{"formula": "Ti diffusion along the Σ5 (001) twist grain boundary in fcc Al", "xc": "r2SCAN", "remark": "this method missed its lab check", "migration barrier of the pair of substitutional Ti and a vacancy on Al sites (along [-130]) [eV]": 1.42, "migration barrier of the Ti interstitial or interstitialcy (along [310]) [eV]": 1.01, "migration barrier of the Ti interstitial or interstitialcy (along [-130]) [eV]": 1.03}